Calculated properties

According to GFN1-xTB (tight binding), SnGe3CSi7 [Cm] has a volume per atom of 21.2 Å^3/atom.
According to MACE-MPA-0 (machine-learned potential), the Zr-Ti-Ni compound Zr₂TiNi [P4mm] has a volume per atom of 18.2 Å^3/atom.
At the DFT (PBEsol) level, Ti2WRu [P4/mmm] shows a volume per atom of 14.8 Å^3/atom.
According to SevenNet-l3i5 (machine-learned potential), the Nb-Mo-Co compound Nb₂MoCo [P4/mmm] has a volume per atom of 16.1 Å^3/atom.
According to r2SCAN+rVV10, Y₃AsS₂ [P3̄m1] has a volume per atom of 22.1 Å^3/atom.
At the DFT (PBEsol) level, RbK₂MoSe₄ (rubidium potassium molybdenum selenide) [I4̄2m] shows a volume per atom of 31.7 Å^3/atom.
At the DFT (r2SCAN) level, BaBF₅ [Pmn2₁] shows a volume per atom of 13.6 Å^3/atom.
According to HISS, the Pd-Pt-Cu compound Pd₅PtCu₄ [P2/m] has a volume per atom of 13.9 Å^3/atom.
According to r2SCAN+D3(BJ), ZrTeSe4 [P2/m] has a volume per atom of 26.8 Å^3/atom.
According to DFT (r2SCAN), the Ru-Ni compound RuNi₅ [Pmmn] has a volume per atom of 11.2 Å^3/atom.
At the hybrid DFT (HSE06) level, BiAlTe₃ (bismuth aluminum telluride) [P2₁/m] shows a volume per atom of 38.1 Å^3/atom.
At the PET-OMat-S (machine-learned potential) level, Hf₂InN (hafnium indium nitride) [R3m] shows a volume per atom of 17.0 Å^3/atom.
At the hybrid DFT (HSE06) level, ordered In₀.₆₂₅Ga₀.₁₂₅Al₀.₂₅As [Amm2] shows a volume per atom of 26.3 Å^3/atom.
At the DFT (PBEsol) level, the Fe-Co-Ni compound FeCo₆Ni₅ [Immm] shows a volume per atom of 10.5 Å^3/atom.
At the PET-OMat-S (machine-learned potential) level, CsFe2SbP [Cmcm] shows a volume per atom of 24.3 Å^3/atom.
According to DFT (r2SCAN), In₂Au₄BiSb (indium gold bismuth antimonide) [Pmm2] has a volume per atom of 23.6 Å^3/atom.